First-principles data

## Sr3(BO3)P (space group P63/mmc), (11-24) surface
r2SCAN results
surface formation energy: 0.9 J/m²

## Fe2ScSi2 (space group #57), (001) slab
r2SCAN results
surface formation energy: 1.9 J/m²

## CrO7P2 (space group #4), (011) slab
r2SCAN results
remark: may be polar
surface formation energy: 0.7 J/m²

## SmMoFe11 (space group Imm2), (011) surface
r2SCAN results
surface formation energy: 2.0 J/m²

## CaO4Rh2 (space group #62), (100) slab
r²SCAN+rVV10 results
surface formation energy: 1.7 J/m²

## Pt2Si3 (space group #194), (10-10) slab
r2SCAN results
surface formation energy: 1.1 J/m²

## ZnMn2Ti3(PO4)6 (space group R3), (10-14) surface
r2SCAN results
remark: may be polar
surface formation energy: 0.7 J/m²

## Ni2Rh7 (space group #162), (2-1-11) slab
r2SCAN results
surface formation energy: 2.1 J/m²

## MoO6Zr2 (space group #12), (01-1) slab
r2SCAN results
surface formation energy: 0.8 J/m²

## Hf6Zn7 (space group #166), (10-11) slab
r2SCAN results
surface formation energy: 1.9 J/m²

## H3O6P2Rb (space group #2), (110) slab
r²SCAN+rVV10 results
surface formation energy: 0.4 J/m²

## Al2CoMn (space group #139), (112) slab
r2SCAN results
surface formation energy: 1.7 J/m²

## Fe3MnSi4 (space group #146), (2-1-13) slab
r2SCAN results
surface formation energy: 2.1 J/m²

## Al9Fe2 (space group #14), (110) slab
r2SCAN results
surface formation energy: 1.3 J/m²

## AsZnZr2 (space group #11), (012) slab
r2SCAN results
surface formation energy: 1.5 J/m²

## LaSiAs3 (space group Pna21), (100) surface
r2SCAN results
surface formation energy: 0.6 J/m²

## Ti2VO4 (space group Fdd2), (011) surface
r2SCAN results
surface formation energy: 1.5 J/m²

## BaCd4Ge3 (space group #123), (110) slab
r2SCAN results
surface formation energy: 0.6 J/m²

## Co2InZr2 (space group #127), (211) slab
r2SCAN results
surface formation energy: 1.9 J/m²

## BH3Li (space group #12), (110) slab
r2SCAN results
surface formation energy: 0.2 J/m²

## CaGe2Ni2 (space group #139), (102) slab, no spin
r2SCAN results
surface formation energy: 1.2 J/m²

## Be15Cu8Ta6 (space group #225), (110) slab
r2SCAN results
surface formation energy: 2.9 J/m²

## C3N2Ti8 (space group #12), (111) slab
r2SCAN results
surface formation energy: 2.4 J/m²

## tetragonal Si2W (space group #139), (110) slab
r2SCAN results
surface formation energy: 2.4 J/m²